Simulation summary

[DFT-PBEsol] Bi3Sb3Se3Te5S, two-dimensional structure: nearest-neighbor distance averaged over all atoms = 2.903 Å, height difference Δz between the highest and lowest atoms = 7.192 Å, lattice parameter a = 7.213 Å, average distance d_avg from Te to the 3 nearest atoms = 2.987 Å, average distance d_avg from S to the 3 nearest atoms = 2.718 Å
[DFT (LDA)] tetragonal HfTiN2 (hafnium titanium nitride) (#123), (110) slab, 4.3 Å slab: nearest-neighbor distance averaged over all atoms = 2.091 Å, slab thickness d between the centres of the outermost atoms = 2.269 Å, shortest interatomic distance = 2.067 Å
[PBE+D3(BJ)] monoclinic ZrSnS4 (zirconium tin sulfide) (#10), two-dimensional structure, 2L: nearest-neighbor distance averaged over all atoms = 2.557 Å, height difference Δz between the highest and lowest atoms = 8.745 Å, average layer spacing d_avg = 5.791 Å
[DFT-PBEsol] WC-type MoP (11-20), 9.6 Å slab: nearest-neighbor distance averaged over all atoms = 2.407 Å, slab thickness d between the centres of the outermost atoms = 8.298 Å, shortest interatomic distance = 2.359 Å
[DFT-PBE] NiSi, (001) film, about 8 Å thick, with Ge for the outermost Si: nearest-neighbor distance averaged over all atoms = 2.297 Å, height difference Δz between the highest and lowest atoms = 7.697 Å, distance from a substituted site to the nearest host atom in the film = 2.394 Å
[DFT-PBE] orthorhombic Cu2GeSe3 (100), 8.1 Å slab: nearest-neighbor distance averaged over all atoms = 2.380 Å, slab thickness d between the centres of the outermost atoms = 6.563 Å, shortest interatomic distance = 2.352 Å
[DFT-PBEsol] Ga2InAsSb2 (I-4m2), (100) surface, 5.5 Å film: nearest-neighbor distance averaged over all atoms = 2.765 Å, slab thickness d between the centres of the outermost atoms = 3.834 Å, shortest interatomic distance = 2.610 Å
[DFT-PBEsol] tetragonal Ge3C (100) (#115), 12.7 Å slab: nearest-neighbor distance averaged over all atoms = 2.144 Å, slab thickness d between the centres of the outermost atoms = 12.43 Å, shortest interatomic distance = 1.932 Å
[DFT-PBEsol] tetragonal RuIrGeSi (110) (#99), 4.1 Å slab: nearest-neighbor distance averaged over all atoms = 2.518 Å, slab thickness d between the centres of the outermost atoms = 2.209 Å, shortest interatomic distance = 2.466 Å
[r2SCAN+D3(BJ)] monoclinic NbSeSBr2 (#12), two-dimensional structure, layer number N = 1: nearest-neighbor distance averaged over all atoms = 2.460 Å, height difference Δz between the highest and lowest atoms = 4.052 Å, lattice parameter a = 6.666 Å, b-axis length = 11.53 Å
[DFT-PBE] orthorhombic SnGeO4 (010) (#65), 6.6 Å slab: nearest-neighbor distance averaged over all atoms = 1.944 Å, slab thickness d between the centres of the outermost atoms = 6.088 Å, shortest interatomic distance = 1.853 Å
[DFT-PBE] tetragonal WRuN (tungsten ruthenium nitride) (#129), (100) slab, 5.7 Å slab: nearest-neighbor distance averaged over all atoms = 2.216 Å, slab thickness d between the centres of the outermost atoms = 5.223 Å, shortest interatomic distance = 1.995 Å
[DFT-PBE] monoclinic intermetallic CsYAg8 (010) (#12), 4.7 Å slab: nearest-neighbor distance averaged over all atoms = 2.911 Å, slab thickness d between the centres of the outermost atoms = 3.612 Å, shortest interatomic distance = 2.805 Å
[DFT-PBEsol] orthorhombic GeSc2Se2Te2 (010) (#44), 8.5 Å slab: nearest-neighbor distance averaged over all atoms = 2.659 Å, slab thickness d between the centres of the outermost atoms = 6.253 Å, shortest interatomic distance = 2.580 Å
[DFT-PBEsol] trigonal TaMoN2 (tantalum molybdenum nitride) (#164), (10-10) slab, 9.9 Å slab: nearest-neighbor distance averaged over all atoms = 2.130 Å, slab thickness d between the centres of the outermost atoms = 8.714 Å, shortest interatomic distance = 2.087 Å
[DFT-PBEsol] intermetallic LaAl3, thin (0001)-oriented layer, around 9 angstroms thick, outermost aluminum swapped out for gold: nearest-neighbor distance averaged over all atoms = 2.804 Å, height difference Δz between the highest and lowest atoms = 7.102 Å, distance from a substituted site to the nearest host atom in the film = 2.702 Å
[DFT-PBEsol] rhombohedral intermetallic MgAl (10-10) (#166), 4.4 Å slab: nearest-neighbor distance averaged over all atoms = 2.824 Å, slab thickness d between the centres of the outermost atoms = 2.739 Å, shortest interatomic distance = 2.747 Å
[DFT-PBEsol] anti-Ruddlesden–Popper Ca4As2O (100), 9.0 Å slab: nearest-neighbor distance averaged over all atoms = 2.548 Å, slab thickness d between the centres of the outermost atoms = 7.050 Å, shortest interatomic distance = 2.250 Å
[DFT-PBE] TaNbTc2, (110) film, about 9 Å thick, with Hf for the outermost Ta: nearest-neighbor distance averaged over all atoms = 2.683 Å, height difference Δz between the highest and lowest atoms = 6.948 Å, distance from a substituted site to the nearest host atom in the film = 2.793 Å
[DFT-PBEsol] AgSi4 (Fmmm), (100) surface, 9.8 Å film: nearest-neighbor distance averaged over all atoms = 2.437 Å, slab thickness d between the centres of the outermost atoms = 8.228 Å, shortest interatomic distance = 2.358 Å
[r2SCAN+D3(BJ)] monoclinic Sb4Se3Te3 (#8), two-dimensional structure, 2L: nearest-neighbor distance averaged over all atoms = 2.911 Å, height difference Δz between the highest and lowest atoms = 17.23 Å, average layer spacing d_avg = 10.10 Å
[DFT-PBEsol] orthorhombic FeNbO4 (iron niobium oxide) (#65), (100) slab, 13.0 Å slab (remark: not the ground state): nearest-neighbor distance averaged over all atoms = 1.905 Å, slab thickness d between the centres of the outermost atoms = 12.37 Å, shortest interatomic distance = 1.795 Å
[DFT-r2SCAN] orthorhombic GeSiO4 (100) (#65), 9.2 Å slab: nearest-neighbor distance averaged over all atoms = 1.763 Å, slab thickness d between the centres of the outermost atoms = 8.536 Å, shortest interatomic distance = 1.686 Å
[DFT-PBEsol] orthorhombic PbF2 (010), 5.8 Å slab: nearest-neighbor distance averaged over all atoms = 2.365 Å, slab thickness d between the centres of the outermost atoms = 3.876 Å, shortest interatomic distance = 2.292 Å
[DFT-PBEsol] NbSi2 (niobium silicide), thin (0001)-oriented layer, around 9 angstroms thick, outermost niobium swapped out for vanadium: nearest-neighbor distance averaged over all atoms = 2.478 Å, height difference Δz between the highest and lowest atoms = 6.535 Å, distance from a substituted site to the nearest host atom in the film = 2.414 Å
[DFT (LDA)] orthorhombic Zn3S2Se (100) (#44), 7.6 Å slab: nearest-neighbor distance averaged over all atoms = 2.261 Å, slab thickness d between the centres of the outermost atoms = 6.241 Å, shortest interatomic distance = 2.221 Å
[DFT-PBEsol] FeAsS (P21/c), (010) surface, 8.4 Å film (remark: doubtful): nearest-neighbor distance averaged over all atoms = 2.183 Å, slab thickness d between the centres of the outermost atoms = 7.155 Å, shortest interatomic distance = 2.082 Å
[DFT-PBEsol] orthorhombic intermetallic Ni3Sn (100) (#59), 8.4 Å slab: nearest-neighbor distance averaged over all atoms = 2.517 Å, slab thickness d between the centres of the outermost atoms = 6.629 Å, shortest interatomic distance = 2.487 Å
[DFT-r2SCAN] rhombohedral Ga (0001) (#166), 18.4 Å slab: nearest-neighbor distance averaged over all atoms = 2.584 Å, slab thickness d between the centres of the outermost atoms = 16.55 Å, shortest interatomic distance = 2.427 Å
[DFT-PBEsol] monoclinic MgCd3S2Se2 (010) (#8), 10.5 Å slab: nearest-neighbor distance averaged over all atoms = 2.491 Å, slab thickness d between the centres of the outermost atoms = 9.010 Å, shortest interatomic distance = 2.387 Å
[DFT-PBEsol] TaNbB2 (Amm2), (010) surface, 9.8 Å film: nearest-neighbor distance averaged over all atoms = 2.082 Å, slab thickness d between the centres of the outermost atoms = 8.000 Å, shortest interatomic distance = 1.783 Å
[DFT-PBE] orthorhombic intermetallic HfZr2Ni3Al3 (010) (#38), 17.8 Å slab: nearest-neighbor distance averaged over all atoms = 2.563 Å, slab thickness d between the centres of the outermost atoms = 16.46 Å, shortest interatomic distance = 2.446 Å